{"compound": "CdI2-type RhTe₂", "system": "r²SCAN geometry", "method": "HSE06 + Boltzmann transport with a constant mean free path", "remark": "the same calculation in r2SCAN missed its lab check; without dispersion, so weakly bound layers or chains may lie too far apart", "low-field Hall coefficient R_0 for H ∥ a at T = 295 K [×10⁻¹⁰ m³/C]": 1.67, "low-field ordinary Hall coefficient R_H at 295 K for B ∥ c [×10⁻¹⁰ m³/C]": 4.11, "directionally averaged low-field Hall coefficient R_0 at T = 295 K [×10⁻¹⁰ m³/C]": 2.48}
{"compound": "Ga3 Hf2", "space_group": "Fdd2, #43", "system": "DFT-r2SCAN optimised structure, c_0 < a_0 < b_0", "method": "PBEsol + Boltzmann transport with a constant mean free path", "remark": "the same calculation in r2SCAN missed its lab check", "low-field Hall coefficient R_0 for H ∥ a at T = 295 K [×10⁻¹⁰ m³/C]": 3.67, "ordinary low-field Hall coefficient R_H for B ∥ b at 295 K (negative for electrons) [×10⁻¹⁰ m³/C]": 0.798, "low-field ordinary Hall coefficient R_H at 295 K for B ∥ c [×10⁻¹⁰ m³/C]": 8.66, "directionally averaged low-field Hall coefficient R_0 at T = 295 K [×10⁻¹⁰ m³/C]": 4.38}